DFT results

## HNMe2 adsorbed on fluorinated hexagonal La2O3(0001), with 15.0 F per nm², coverage 0.83 per nm², intact
r2SCAN+rVV10 results
remark: one of several forms of this termination; the surface is metastable, as it has a lower form
shortest bond from adsorbate N to surface La: 2.65 Å
largest change in C-N bond length on adsorption: 0.015 Å